The (001) surface of rock-salt ZnO in Fm-3m (6.4 Å film) was studied in PBEsol, where its γ_surf equals 0.76 J m⁻².
A (100)-oriented surface of Cs3BrI2 in Cmmm (d_slab = 15.7 Å) was studied in PBE+D3(BJ) (remark: doubtful: it includes the strain energy of another functional's geometry), where its γ_surf equals 0.23 J m⁻².
In the lab, Co (β (HCP), P63/mmc) shows a mean surface energy of 2.1 J/m². A (10-10)-oriented surface of hcp Co in P6_3/mmc (d_slab = 12.8 Å) was studied in EAM (force field), where its γ_surf equals 2.41 J m⁻².
Within r2SCAN, a (100)-oriented surface of intermetallic NbNiAl2 in I-4m2 (d_slab = 3.8 Å) (remark: doubtful: it includes the strain energy of another functional's geometry) is found to have a γ_surf of 1.82 J m⁻².
A (11-20)-oriented surface of ordered PbS0.8Te0.2 in R-3m (d_slab = 6.5 Å) was studied in PET-OMat-S (machine-learned potential), where its γ_surf equals 0.48 J m⁻².
A (111)-oriented surface of antifluorite Be2B (d_slab = 10.6 Å) was studied in PBE, where its γ_surf equals 1.82 J m⁻².
A (110)-oriented surface of cubic CsO4Cl in F-43m (d_slab = 8.6 Å) was studied in PBE (remark: doubtful: the cell's symmetry or starting geometry may have kept it from a lower structure), where its γ_surf equals 0.12 J m⁻².
As measured, CdO (Fm-3m) has a mean surface energy of 0.5 J/m² (rough surface enthalpy from heat of dissolution of powder, heat of solution calorimetry). Within PBE+D3(BJ), a (001)-oriented surface of rocksalt CdO (d_slab = 16.7 Å) (remark: doubtful: it includes the strain energy of another functional's geometry) is found to have a γ_surf of 0.91 J m⁻².
A (11-20)-oriented surface of Sn4PbS3Te2 in R3m (d_slab = 6.5 Å) was studied in PET-OMAD-S (machine-learned potential), where its γ_surf equals 0.48 J m⁻².
Within LDA, a (100)-oriented surface of Ti3CN2 in C2/m (d_slab = 13.5 Å) (remark: doubtful: it includes the strain energy of another functional's geometry) is found to have a γ_surf of 3.78 J m⁻².
The (0001) surface of α-quartz GeO2 in P3121 (11.2 Å film) was studied in r2SCAN (remark: doubtful: it includes the strain energy of another functional's geometry), where its γ_surf equals 1.23 J m⁻².
Within LDA, a (110)-oriented surface of full-Heusler LiIrGa2 (d_slab = 6.4 Å) (remark: doubtful: it includes the strain energy of another functional's geometry) is found to have a γ_surf of 1.41 J m⁻².
Within LDA, a (11-20)-oriented surface of ordered FeSe0.5Te0.5 in P-6m2 (d_slab = 4.0 Å) (remark: doubtful: it includes the strain energy of another functional's geometry) is found to have a γ_surf of 0.58 J m⁻².
In experiments on ZrC (Fm-3m), the mean surface energy is 0.9 J/m². Within PBE, a (001)-oriented surface of rocksalt ZrC (d_slab = 4.7 Å) is found to have a γ_surf of 1.66 J m⁻².
Within MACE-MPA-0 (machine-learned potential), a (11-20)-oriented surface of O3-type NaCoO2 (d_slab = 4.4 Å) is found to have a γ_surf of 0.91 J m⁻².
The (110) surface of FeCoNi in I4mm (3.5 Å film) was studied in MEAM (force field), where its γ_surf equals 2.04 J m⁻².
Within SevenNet-0 (machine-learned potential), the (101) surface of BaCo2As2 in I4/mmm (7.4 Å film) is found to have a γ_surf of 0.67 J m⁻².
When Fe (Im-3m) is measured, the mean surface energy is 2 J/m² (rounded value). Within PBEsol, a (111)-oriented surface of ferrite (Fe) (d_slab = 4.9 Å) (remark: doubtful: it includes the strain energy of another functional's geometry) is found to have a γ_surf of 3.09 J m⁻².
Within LDA, a (110)-oriented surface of blue gold (AuIn2) (d_slab = 9.2 Å) (remark: doubtful: it includes the strain energy of another functional's geometry) is found to have a γ_surf of 0.93 J m⁻².
A (001)-oriented surface of rocksalt YAs in Fm-3m (d_slab = 8.7 Å) was studied in r2SCAN (remark: doubtful: it includes the strain energy of another functional's geometry), where its γ_surf equals 0.75 J m⁻².
A (110)-oriented surface of intermetallic LiRuGa2 in Fm-3m (d_slab = 6.4 Å) was studied in r2SCAN (remark: doubtful: it includes the strain energy of another functional's geometry), where its γ_surf equals 1.16 J m⁻².
A (010)-oriented surface of In3AlGa2P3As3 in Cm (d_slab = 18.3 Å) was studied in PBEsol, where its γ_surf equals 0.53 J m⁻².
Within MACE-MPA-0 (machine-learned potential), a (010)-oriented surface of ordered TaAs0.5P0.5 in Imm2 (d_slab = 10.2 Å) is found to have a γ_surf of 2.19 J m⁻².
A (001)-oriented surface of intermetallic TaW2Mo in C2/c (d_slab = 6.8 Å) was studied in EAM (force field), where its γ_surf equals 2.33 J m⁻².